DFT results

formula  space group  theory  computed smallest direct gap [eV]  lab value
ZrSnS4  P2/m  HSE06  1.475  -
NaCl  P63/mmc  HSE06@PBE  6.104  NaCl (NaCl structure, Fm-3m): band gap 8.5 eV (approximate value)